Calculated properties

We ran DFT-r2SCAN on Mn₂CoGa [P4₂/mnm, No. 136] and found that its formation enthalpy is -0.2 eV/atom. When a (3 1 1)-oriented MoMn surface [Fd3̄m, No. 227] is calculated with DFT-PBEsol, the surface energy σ is 3.0 J/m². We ran DFT-r2SCAN on Cr3Si-type Ti₃Pt and found that its theoretical density is 8.82 g/cm^3, its energy relative to competing phases is -117 meV/atom, its E_coh per atom is 5.63 eV/atom and its density of states at the Fermi energy is 0.71 per eV per atom. We ran DFT-r2SCAN on Ga₈C [C2/c, No. 15] and found that its cell volume per atom is 19 Å³/atom. When Cr₃WO₆ [R3̄, No. 148] is calculated with r2SCAN+U, the formation enthalpy is -2.1 eV/atom. We ran DFT-r2SCAN on SrW2Ni [I4/mmm] and found that its theoretical density is 10.95 g/cm^3, its energy relative to competing phases is 320 meV/atom, its E_coh per atom is 5.30 eV/atom and its density of states at the Fermi energy is 0.76 per eV per atom. When Fe₃O₃(OH)₃·H₂O [P1, No. 1] is calculated with the RPA on the spins' coupling (on r2SCAN+U's orbitals), the energy of antiparallel relative to parallel spins in the random phase approximation is -164 meV per magnetic atom. We ran r2SCAN+rVV10 on CrSiTeO₇ [P1, No. 1] and found that its site magnetic moment (max.) is 2.28 μB, its magnetization is 0.00 T and its energy gain of the FM state over the most stable alternative spin configuration is -165 meV per magnetic atom.